Relaxed structures from a DFT study of an O vacancy near the interface of SiO2 on the polar faces of Al0.25Ga0.75N

They can include metastable forms and reference structures, such as a clean host or a free molecule. Learned potentials proposed many of the starting structures, and made any amorphous part.

A periodic cell (Al20Ga59H6N75O72Si33, charge +1, net moment 1 μB), relaxed in r2SCAN:
265
Lattice="11.4786 0 0 -0.4415 11.4701 0 0.8757 -0.6175 24.9292" pbc="T T T"
N 8.508 7.188 0.489
N 2.31 8.847 0.46
N 4.641 11.069 0.594
N 9.416 4.164 0.687
N 3.309 5.724 0.729
N 0.174 6.453 0.718
N 5.433 7.941 0.69
N 6.253 4.902 0.754
N 7.8 10.341 0.847
N 1.891 0.417 0.885
N 10.388 1.139 0.94
N 7.237 1.912 0.876
N 1.046 3.399 0.864
N 10.766 9.571 0.86
N 4.143 2.701 0.963
Ga 10.305 7.719 1.246
Ga 4.109 9.307 1.23
Ga 3.76 0.852 1.326
Ga 8.044 5.415 1.26
Ga 1.935 7.035 1.285
Ga 7.232 8.527 1.311
Al 1.063 10.068 1.305
Ga 6.805 0.094 1.367
Ga 9.025 2.401 1.416
Ga 2.799 3.982 1.442
Ga 11.166 4.705 1.353
Al 5.032 6.182 1.39
Al 0.607 1.662 1.479
Ga 5.921 3.178 1.511
Al 9.498 10.862 1.455
N 10.287 7.725 3.228
N 4.117 9.231 3.235
N 1.113 9.986 3.221
N 6.784 0.093 3.315
N 3.738 0.859 3.301
N 0.639 1.649 3.341
N 11.182 4.695 3.298
N 8.045 5.453 3.25
N 5.018 6.224 3.292
N 1.986 7.017 3.272
N 7.169 8.49 3.262
N 9.456 10.799 3.327
N 8.984 2.411 3.36
N 5.919 3.212 3.423
N 2.821 4.003 3.376
Ga 1.962 0.331 3.895
Ga 10.333 1.131 3.943
Ga 9.403 4.217 3.937
Al 6.33 4.98 3.936
Al 3.275 5.752 3.929
Ga 0.178 6.484 3.89
Ga 8.523 7.225 3.899
Al 5.435 7.992 3.881
Al 2.395 8.763 3.899
Ga 10.793 9.505 3.881
Ga 7.669 10.277 3.925
Ga 4.583 11.023 3.934
Ga 7.218 1.88 3.978
Ga 4.133 2.659 3.962
Ga 1.044 3.443 3.962
N 1.949 0.337 5.845
N 6.333 4.971 5.836
N 3.242 5.757 5.837
N 5.422 8.026 5.798
N 2.416 8.738 5.831
N 10.786 9.512 5.836
N 10.324 1.117 5.879
N 7.196 1.84 5.915
N 4.123 2.652 5.905
N 1.008 3.448 5.895
N 9.453 4.218 5.887
N 0.203 6.449 5.869
N 8.527 7.243 5.854
N 7.627 10.307 5.882
N 4.606 11.006 5.904
Al 1.941 6.986 6.449
Ga 9.43 10.784 6.448
Al 6.773 0.088 6.493
Ga 3.713 0.844 6.493
Ga 0.626 1.627 6.472
Ga 8.982 2.404 6.464
Ga 5.905 3.185 6.512
Ga 2.793 3.96 6.484
Al 11.195 4.696 6.473
Ga 8.087 5.462 6.532
Ga 5.02 6.244 6.526
Ga 10.309 7.73 6.456
Ga 7.185 8.504 6.507
Al 4.15 9.252 6.475
Ga 1.074 10.026 6.472
N 6.768 0.104 8.391
N 0.655 1.579 8.417
N 8.972 2.387 8.385
N 2.822 3.914 8.429
N 11.197 4.661 8.364
N 1.946 6.968 8.364
N 10.277 7.742 8.402
N 4.186 9.223 8.399
N 9.426 10.771 8.391
N 3.683 0.885 8.454
N 5.873 3.216 8.474
N 8.042 5.434 8.49
N 5.068 6.234 8.528
N 7.144 8.473 8.478
N 1.081 10.083 8.462
Al 1.963 0.383 9.034
Ga 10.314 1.116 8.95
Al 4.128 2.67 8.98
Ga 9.424 4.158 9.037
Ga 0.134 6.459 8.96
Ga 2.406 8.752 8.979
Ga 10.756 9.511 9.009
Ga 7.643 10.274 9.015
Ga 4.575 11.039 9.045
Ga 7.213 1.896 9.054
Ga 1.042 3.382 9.063
Ga 3.282 5.68 9.074
Ga 8.518 7.225 9.12
Al 6.329 4.938 9.16
Al 5.437 7.994 9.175
N 4.097 2.7 10.83
N 10.3 1.127 10.856
N 0.166 6.487 10.883
N 1.979 0.393 11
N 7.262 1.889 11.016
N 1.001 3.279 11.019
N 9.446 4.08 10.954
N 2.374 8.709 10.988
N 10.776 9.541 11.001
N 7.678 10.275 10.956
N 4.558 11.015 11.015
N 6.329 4.906 11.129
N 3.205 5.712 11.071
N 8.542 7.219 11.068
N 5.37 8.052 11.151
Al 1.88 6.949 11.27
Ga 1.082 10.059 11.365
Ga 9.434 10.831 11.399
Ga 3.812 0.956 11.512
Ga 11.214 4.661 11.519
Ga 6.793 0.1 11.599
Al 0.527 1.512 11.6
Al 9.023 2.347 11.587
Ga 5.832 3.058 11.621
Ga 2.754 3.867 11.699
Ga 8.175 5.382 11.689
Ga 10.328 7.719 11.746
Ga 7.227 8.508 11.72
Al 4.035 9.335 11.746
Ga 4.994 6.2 11.826
O 5.121 1.92 13.098
O 11.613 0.771 13.154
H 2.823 3.72 13.219
O 9.274 2.017 13.274
O 11.462 5.131 13.254
H 10.549 7.89 13.253
O 3.292 9.737 13.326
O 6.852 -0.187 13.376
O 8.76 5.2 13.393
O 7.457 8.824 13.515
O 5.031 6.029 13.655
Si 10.235 0.953 14.012
O 8.973 10.958 14.008
Si 7.423 10.305 14.129
Si 10.161 5.196 14.185
Si 5.278 2.229 14.693
O 6.381 3.441 14.759
O 3.299 7.596 14.813
Si 3.297 9.212 14.875
Si 4.204 6.268 15.016
O 10.257 3.955 15.208
O 10.162 6.505 15.171
O 3.804 2.555 15.269
O 3.111 5.087 15.269
O 10.665 1.402 15.505
O 5.841 1.057 15.703
O 1.227 3.126 15.695
O 6.783 10.266 15.671
O 2.024 9.571 15.838
Si 2.756 3.633 15.875
O 7.766 5.598 15.864
Si 11.132 2.883 16
Si 7.149 4.089 16.038
Si 8.98 6.651 16.239
Si 6.131 -0.328 16.419
O 5.107 6.503 16.381
O 8.681 8.26 16.397
O 11.037 9.572 16.495
O 8.202 3.02 16.639
Si 1.052 9.378 17.122
O 5.997 4.21 17.183
Si 9.582 9.372 17.162
O 4.387 10.583 17.23
O 8.791 10.801 17.319
O 2.976 3.716 17.456
O 10.662 2.997 17.57
Si 5.615 5.693 17.715
O 9.47 6.196 17.716
O 1.144 7.938 17.902
Si 9.09 2.969 17.999
O 6.804 -0.16 18.175
O 1.377 10.546 18.231
O 6.933 6.247 18.524
Si 8.465 0.011 18.569
O 8.748 1.563 18.732
O 9.887 8.941 18.696
Si 5.146 -0.457 18.783
Si 3.105 4.586 18.79
O 4.402 5.562 18.765
Si 8.458 5.761 18.905
O 8.613 4.143 19.012
O 1.813 5.542 18.988
O 4.558 0.98 19.161
Si 1.411 7.083 19.276
Si 1.573 -0.4 19.757
O 4.421 9.806 19.798
O 3.309 3.432 19.893
O 8.405 10.693 19.925
O 2.101 1.116 19.979
O 2.689 7.784 19.99
Si 9.811 9.856 20.035
Si 3.541 1.864 20.145
O 11.034 10.923 20.113
O 8.952 6.453 20.266
O 11.599 7.018 20.277
Si 3.23 9.106 20.732
O 2.013 10.174 20.779
Si 10.177 7.175 21.038
O 9.867 8.768 21.205
O 4.305 1.876 21.553
O 5.843 -0.231 22.06
O 3.648 8.705 22.242
Si 5.267 1.156 22.615
O 10.123 6.532 22.55
O 5.372 4.208 23.229
O 1.59 7.313 23.234
O 6.151 8.651 23.154
O 11.479 4.317 23.276
O 10.241 1.93 23.375
O 6.452 1.951 23.383
O 8.795 4.112 23.377
O 2.771 4.7 23.352
O 7.416 6.275 23.394
O 1.584 0.884 23.501
O 4.684 6.626 23.543
Ga 6.043 10.388 23.53
O 8.23 -0.545 23.552
Si 2.719 8.387 23.571
O 8.742 8.354 23.575
O 10.364 10.362 23.607
Ga 7.035 3.736 23.74
Ga 1.213 5.58 23.696
Si 8.972 6.77 23.679
O 2.009 9.863 23.683
O 4.172 0.602 23.752
Si 10.227 3.475 23.798
Si 6.161 7.25 23.842
Ga 11.313 0.604 23.893
Si 4.22 5.085 23.856
Si 8.89 9.88 24.005
Si 2.736 -0.061 24.058
H 8.075 1.265 24.78
H 1.954 2.768 24.768
H 11.589 9.049 24.768
H 5.114 2.129 24.879

A periodic cell (Al20Ga59H6N75O72Si33, charge +1, net moment 1 μB), relaxed in r2SCAN:
265
Lattice="11.4786 0 0 -0.4415 11.4701 0 0.8757 -0.6175 24.9292" pbc="T T T"
N 8.524 7.179 0.472
N 2.329 8.838 0.453
N 4.658 11.065 0.595
N 9.436 4.156 0.686
N 3.325 5.714 0.732
N 0.193 6.445 0.721
N 5.446 7.932 0.691
N 6.269 4.892 0.753
N 7.817 10.334 0.845
N 1.912 0.41 0.876
N 10.406 1.13 0.938
N 7.257 1.903 0.876
N 1.065 3.389 0.866
N 10.787 9.565 0.854
N 4.163 2.691 0.962
Ga 10.323 7.712 1.243
Ga 4.125 9.301 1.232
Ga 3.777 0.844 1.333
Ga 8.062 5.408 1.255
Ga 1.954 7.03 1.288
Ga 7.25 8.517 1.307
Al 1.085 10.06 1.302
Ga 6.823 0.086 1.37
Ga 9.046 2.393 1.419
Ga 2.818 3.971 1.448
Ga 11.186 4.697 1.358
Al 5.049 6.172 1.392
Al 0.627 1.651 1.478
Ga 5.94 3.168 1.513
Al 9.518 10.853 1.455
N 8.067 5.443 3.248
N 10.309 7.716 3.226
N 4.139 9.223 3.235
N 1.136 9.977 3.217
N 6.806 0.083 3.318
N 3.759 0.849 3.305
N 0.661 1.637 3.341
N 11.205 4.684 3.302
N 5.039 6.213 3.294
N 2.008 7.008 3.274
N 7.192 8.479 3.26
N 9.48 10.789 3.327
N 9.008 2.401 3.363
N 5.94 3.2 3.425
N 2.842 3.992 3.381
Ga 1.983 0.319 3.901
Ga 10.358 1.12 3.949
Ga 9.426 4.207 3.941
Al 6.353 4.97 3.937
Al 3.295 5.743 3.934
Ga 0.201 6.475 3.895
Ga 8.547 7.215 3.9
Al 5.457 7.983 3.881
Al 2.417 8.754 3.903
Ga 10.818 9.495 3.884
Ga 7.694 10.267 3.927
Ga 4.605 11.014 3.94
Ga 7.242 1.87 3.982
Ga 4.155 2.648 3.969
Ga 1.066 3.43 3.969
N 1.974 0.324 5.849
N 6.359 4.96 5.836
N 3.265 5.747 5.843
N 5.448 8.016 5.799
N 2.442 8.728 5.832
N 10.815 9.501 5.839
N 10.354 1.105 5.886
N 7.223 1.83 5.919
N 4.147 2.638 5.912
N 1.032 3.433 5.902
N 9.48 4.207 5.891
N 0.231 6.439 5.875
N 8.556 7.231 5.855
N 7.656 10.298 5.885
N 4.631 10.996 5.91
Al 6.799 0.077 6.497
Ga 3.733 0.829 6.508
Ga 0.657 1.61 6.49
Ga 9.011 2.391 6.469
Ga 5.931 3.174 6.514
Ga 2.816 3.948 6.489
Al 11.223 4.684 6.48
Ga 8.113 5.45 6.534
Ga 5.046 6.233 6.526
Al 1.968 6.982 6.461
Ga 10.338 7.721 6.464
Ga 7.213 8.493 6.505
Al 4.174 9.242 6.483
Ga 1.103 10.014 6.486
Ga 9.462 10.77 6.458
N 6.798 0.093 8.394
N 0.693 1.556 8.438
N 9.005 2.373 8.391
N 2.846 3.902 8.432
N 11.228 4.649 8.371
N 1.977 6.97 8.378
N 10.311 7.733 8.41
N 4.214 9.212 8.406
N 9.466 10.755 8.403
N 3.703 0.866 8.47
N 5.898 3.204 8.476
N 8.068 5.42 8.493
N 5.095 6.222 8.525
N 7.177 8.46 8.472
N 1.117 10.066 8.469
Ga 10.348 1.103 8.962
Al 4.151 2.654 8.98
Ga 9.454 4.146 9.04
Ga 0.168 6.449 8.97
Ga 2.438 8.754 9.024
Ga 10.808 9.499 9.035
Ga 7.676 10.261 9.009
Al 1.99 0.347 9.086
Ga 7.242 1.886 9.052
Ga 1.071 3.364 9.075
Ga 3.306 5.671 9.072
Ga 8.551 7.214 9.117
Ga 4.604 11.027 9.054
Al 6.353 4.927 9.16
Al 5.47 7.983 9.166
N 4.12 2.685 10.825
N 10.332 1.115 10.871
N 0.205 6.479 10.893
N 7.711 10.262 10.95
N 7.289 1.886 11.014
N 1.027 3.262 11.033
N 9.476 4.069 10.957
N 2.439 8.705 11.041
N 10.817 9.523 11.019
N 4.596 11.008 11.023
N 2.007 0.35 11.063
N 6.344 4.898 11.138
N 3.231 5.697 11.063
N 8.575 7.201 11.064
N 5.422 8.035 11.133
Al 1.918 6.944 11.285
Ga 9.47 10.81 11.38
Ga 3.841 0.947 11.538
Ga 11.245 4.652 11.525
Ga 6.831 0.094 11.588
Al 0.557 1.491 11.631
Al 9.05 2.337 11.592
Ga 5.852 3.044 11.611
Ga 1.107 10.011 11.587
Ga 2.784 3.854 11.693
Ga 8.197 5.368 11.679
Ga 10.357 7.707 11.748
Ga 7.267 8.494 11.71
Ga 5.008 6.2 11.813
Al 4.126 9.32 11.756
O 5.097 1.882 13.088
O 11.619 0.777 13.196
H 2.861 3.713 13.212
O 9.271 2 13.281
O 11.46 5.131 13.263
H 10.547 7.866 13.26
O 6.896 -0.165 13.365
O 8.749 5.165 13.392
O 7.474 8.82 13.505
O 3.63 9.681 13.457
O 4.93 6.138 13.653
Si 10.226 0.942 14.034
Si 7.432 10.299 14.123
O 8.984 10.942 14.06
Si 10.151 5.195 14.182
Si 2.532 8.989 14.415
Si 5.256 2.227 14.674
O 6.318 3.481 14.687
O 2.916 7.46 14.68
Si 4.03 6.287 14.971
O 10.249 3.967 15.215
O 10.125 6.518 15.152
O 3.776 2.499 15.273
O 3.066 5.014 15.25
O 10.615 1.402 15.538
O 6.736 10.248 15.641
O 5.889 1.098 15.693
O 1.191 3.075 15.732
O 7.669 5.699 15.78
O 2.013 9.589 15.825
Si 2.724 3.573 15.883
Si 11.086 2.882 16.024
Si 7.065 4.182 15.955
Si 8.915 6.705 16.181
O 4.893 6.627 16.347
O 8.658 8.321 16.335
Si 6.152 -0.291 16.41
O 11.012 9.625 16.476
O 8.117 3.136 16.596
O 5.877 4.326 17.057
Si 1.014 9.394 17.113
Si 9.544 9.426 17.123
O 4.367 10.589 17.124
O 8.751 10.854 17.289
O 2.948 3.683 17.461
O 10.569 3.032 17.578
Si 5.489 5.788 17.639
O 9.362 6.235 17.666
O 1.093 7.938 17.856
Si 8.985 3.04 17.965
O 6.76 -0.161 18.137
O 1.377 10.546 18.219
O 6.823 6.327 18.443
Si 8.418 0.058 18.541
O 8.625 1.623 18.675
O 4.325 5.59 18.732
O 9.834 8.982 18.656
Si 4.626 10.998 18.696
Si 3.054 4.583 18.779
Si 8.339 5.825 18.853
O 8.49 4.205 18.981
O 1.747 5.529 18.956
O 4.497 0.971 19.083
Si 1.344 7.074 19.235
Si 1.553 -0.395 19.749
O 4.348 9.798 19.72
O 3.285 3.438 19.892
O 8.38 10.754 19.896
O 2.082 1.119 19.975
O 2.614 7.779 19.955
Si 9.771 9.888 20.003
Si 3.528 1.863 20.114
O 11.009 10.938 20.077
O 8.845 6.519 20.211
O 11.513 7.022 20.208
Si 3.185 9.091 20.695
O 1.976 10.168 20.772
Si 10.099 7.193 20.986
O 9.816 8.793 21.167
O 4.34 1.854 21.493
O 5.84 -0.256 22.058
O 3.64 8.671 22.188
O 10.073 6.526 22.485
Si 5.281 1.148 22.589
O 5.379 4.196 23.234
O 1.598 7.31 23.233
O 6.139 8.646 23.163
O 6.472 1.942 23.348
O 11.474 4.341 23.271
O 10.266 1.932 23.368
O 8.805 4.106 23.38
O 2.78 4.687 23.356
O 7.412 6.268 23.389
O 8.242 -0.553 23.547
O 1.594 0.871 23.494
O 4.684 6.617 23.544
Ga 6.054 10.386 23.534
O 8.746 8.348 23.569
Si 2.743 8.375 23.552
O 10.375 10.355 23.598
O 4.178 0.634 23.733
Ga 7.045 3.722 23.737
Ga 1.23 5.577 23.701
Si 8.97 6.761 23.661
O 2.058 9.862 23.664
Si 10.241 3.475 23.797
Si 6.161 7.243 23.845
Ga 11.325 0.596 23.893
Si 4.229 5.074 23.861
Si 2.758 -0.06 24.049
Si 8.903 9.872 24.002
H 8.097 1.256 24.78
H 1.975 2.761 24.77
H 11.609 9.042 24.762
H 5.123 2.114 24.878

A periodic cell (Al20Ga59H6N75O72Si33), relaxed in r2SCAN:
265
Lattice="11.4786 0 0 -0.4415 11.4701 0 0.8757 -0.6175 24.9292" pbc="T T T"
N 8.491 7.191 0.496
N 2.288 8.854 0.451
N 4.618 11.074 0.58
N 9.395 4.17 0.684
N 6.234 4.911 0.744
N 3.288 5.734 0.72
N 0.151 6.46 0.705
N 5.419 7.947 0.683
N 1.026 3.41 0.848
N 10.747 9.578 0.848
N 7.781 10.338 0.837
N 1.872 0.43 0.871
N 10.368 1.146 0.928
N 7.216 1.919 0.863
N 4.123 2.713 0.951
Ga 10.286 7.727 1.236
Ga 4.088 9.313 1.212
Ga 6.786 0.097 1.341
Ga 3.739 0.863 1.303
Ga 11.145 4.715 1.338
Ga 8.023 5.421 1.253
Ga 1.911 7.046 1.267
Ga 7.214 8.53 1.304
Al 1.043 10.082 1.286
Ga 9.005 2.405 1.4
Ga 2.777 3.993 1.426
Al 5.012 6.191 1.375
Al 9.479 10.869 1.436
Al 0.586 1.673 1.457
Ga 5.901 3.186 1.495
N 8.024 5.468 3.241
N 10.267 7.741 3.217
N 4.096 9.245 3.218
N 1.092 10.003 3.203
N 6.764 0.107 3.293
N 3.717 0.875 3.282
N 0.618 1.666 3.321
N 8.964 2.426 3.345
N 11.161 4.711 3.284
N 4.996 6.239 3.278
N 1.964 7.034 3.257
N 7.149 8.503 3.253
N 9.436 10.814 3.31
N 5.899 3.227 3.407
N 2.798 4.021 3.36
Ga 1.941 0.348 3.875
Ga 10.314 1.146 3.922
Ga 4.111 2.676 3.941
Ga 1.022 3.459 3.945
Ga 9.382 4.231 3.92
Al 6.308 4.997 3.919
Al 3.252 5.771 3.91
Ga 0.158 6.501 3.875
Ga 8.504 7.242 3.887
Al 5.413 8.009 3.865
Al 2.373 8.781 3.882
Ga 10.774 9.522 3.864
Ga 7.649 10.293 3.907
Ga 4.563 11.039 3.912
Ga 7.198 1.893 3.958
N 1.925 0.36 5.824
N 6.311 4.996 5.815
N 3.218 5.784 5.816
N 8.508 7.267 5.841
N 5.4 8.05 5.779
N 2.392 8.763 5.813
N 10.766 9.535 5.817
N 10.305 1.139 5.857
N 7.176 1.862 5.894
N 4.1 2.677 5.882
N 0.984 3.471 5.876
N 9.432 4.24 5.869
N 0.18 6.474 5.853
N 7.607 10.331 5.864
N 4.585 11.029 5.881
Ga 8.963 2.425 6.445
Al 1.918 7.013 6.433
Ga 10.29 7.758 6.445
Ga 9.412 10.807 6.429
Al 6.752 0.112 6.473
Ga 3.689 0.867 6.469
Ga 0.603 1.649 6.458
Ga 5.884 3.209 6.487
Ga 2.768 3.986 6.459
Al 11.172 4.721 6.455
Ga 8.066 5.485 6.512
Ga 4.998 6.27 6.506
Ga 7.162 8.528 6.49
Al 4.127 9.277 6.456
Ga 1.05 10.052 6.46
N 11.172 4.695 8.342
N 1.921 7.002 8.345
N 6.747 0.134 8.367
N 3.659 0.917 8.421
N 0.632 1.608 8.401
N 8.956 2.414 8.363
N 5.85 3.249 8.443
N 2.795 3.95 8.398
N 10.258 7.779 8.39
N 4.16 9.253 8.375
N 1.055 10.117 8.445
N 9.411 10.798 8.365
N 8.019 5.463 8.465
N 5.045 6.268 8.502
N 7.12 8.502 8.456
Ga 10.29 1.136 8.944
Al 4.101 2.703 8.943
Ga 0.11 6.491 8.949
Al 1.946 0.415 9.024
Ga 7.193 1.93 9.024
Ga 1.018 3.415 9.04
Ga 9.401 4.188 9.016
Ga 2.38 8.789 8.964
Ga 10.732 9.55 9.018
Ga 7.632 10.306 8.991
Ga 4.548 11.072 9.021
Al 6.305 4.971 9.134
Ga 3.26 5.714 9.051
Ga 8.497 7.256 9.098
Al 5.411 8.029 9.158
N 10.274 1.151 10.845
N 4.062 2.75 10.781
N 9.419 4.118 10.928
N 0.144 6.521 10.872
N 7.666 10.31 10.915
N 1.969 0.433 10.982
N 7.24 1.933 10.98
N 0.974 3.319 10.989
N 3.185 5.758 11.04
N 8.521 7.252 11.039
N 2.347 8.749 10.962
N 10.754 9.585 11.011
N 4.529 11.056 10.98
N 6.301 4.947 11.094
N 5.34 8.092 11.133
Al 1.858 6.99 11.239
Ga 1.066 10.105 11.377
Ga 6.773 0.134 11.532
Ga 3.808 1.015 11.517
Ga 11.184 4.693 11.507
Ga 9.402 10.866 11.467
Al 0.509 1.55 11.569
Al 9.002 2.385 11.563
Ga 5.8 3.102 11.576
Ga 2.73 3.913 11.664
Ga 8.145 5.419 11.663
Ga 10.301 7.752 11.74
Ga 7.205 8.548 11.681
Al 4 9.384 11.737
Ga 4.972 6.238 11.816
O 5.058 1.97 13.014
O 11.617 0.814 13.124
O 9.285 2.083 13.247
H 2.776 3.811 13.182
O 11.393 5.137 13.246
H 10.515 7.899 13.25
O 6.836 -0.147 13.296
O 3.23 9.793 13.296
O 8.693 5.24 13.372
O 7.481 8.872 13.456
O 5.021 6.016 13.636
O 8.964 11.013 13.886
Si 10.239 1.01 13.981
Si 7.393 10.35 14.088
Si 10.088 5.202 14.177
Si 5.176 2.199 14.642
O 6.416 3.264 14.837
O 3.622 7.815 14.892
Si 3.377 9.412 14.898
Si 4.279 6.354 15.035
O 3.742 2.769 15.112
O 10.164 3.946 15.185
O 10.121 6.498 15.175
O 3.045 5.301 15.273
O 5.399 0.852 15.487
O 10.693 1.436 15.472
O 1.187 3.288 15.639
O 6.681 10.308 15.559
Si 2.719 3.802 15.809
O 2.023 9.579 15.839
Si 5.105 10.734 15.829
O 7.819 5.454 15.934
Si 11.117 2.936 15.977
Si 7.179 3.939 16.114
Si 8.988 6.575 16.309
O 5.228 6.426 16.378
O 8.677 8.175 16.524
O 10.996 9.574 16.596
O 8.22 2.877 16.747
Si 1.055 9.392 17.14
O 6.024 4.121 17.244
Si 9.547 9.315 17.305
O 3.011 3.78 17.378
O 4.719 10.5 17.385
O 8.659 10.662 17.541
O 10.71 3.025 17.554
Si 5.693 5.631 17.733
O 9.544 6.1 17.757
O 1.169 7.948 17.929
Si 9.167 2.871 18.075
O 1.426 10.556 18.234
O 7.012 6.162 18.557
Si 3.161 4.587 18.749
O 4.459 5.562 18.763
O 9.954 8.86 18.813
Si 5.363 -0.468 18.905
Si 8.499 -0.047 18.869
O 9.003 1.48 18.854
O 6.914 -0.083 19.013
O 1.875 5.542 18.956
Si 8.532 5.676 18.951
O 8.684 4.062 19.077
O 4.508 0.893 19.153
Si 1.457 7.068 19.284
Si 1.67 -0.395 19.768
O 3.361 3.407 19.816
O 4.494 9.75 19.861
O 2.103 1.144 20.007
O 2.701 7.773 20.039
Si 3.578 1.838 20.103
Si 9.964 9.79 20.151
O 8.617 10.662 20.19
O 11.167 10.861 20.182
O 9.012 6.397 20.309
O 11.662 6.893 20.3
Si 3.297 9.101 20.742
O 2.119 10.207 20.801
Si 10.259 7.095 21.072
O 10.059 8.685 21.306
O 4.329 1.909 21.53
O 5.81 -0.231 22.076
O 3.656 8.692 22.281
Si 5.255 1.171 22.603
O 10.155 6.467 22.6
O 6.174 8.647 23.149
O 5.347 4.191 23.236
O 1.551 7.329 23.244
O 11.495 4.267 23.288
O 2.753 4.726 23.341
O 6.45 1.949 23.384
O 10.193 1.921 23.385
O 8.784 4.114 23.376
O 7.417 6.267 23.395
O 1.556 0.903 23.5
O 4.695 6.618 23.535
Ga 6.025 10.383 23.514
O 8.211 -0.549 23.562
O 8.755 8.341 23.562
Si 2.687 8.401 23.564
O 10.348 10.361 23.61
O 4.142 0.64 23.743
Ga 7.022 3.733 23.725
Ga 1.184 5.587 23.677
Si 8.976 6.757 23.68
O 1.98 9.879 23.681
Si 10.21 3.467 23.795
Si 4.205 5.091 23.845
Si 6.163 7.248 23.832
Ga 11.288 0.605 23.873
Si 2.716 -0.042 24.039
Si 8.874 9.87 23.992
H 8.054 1.275 24.766
H 1.929 2.782 24.752
H 11.569 9.053 24.756
H 5.092 2.143 24.867
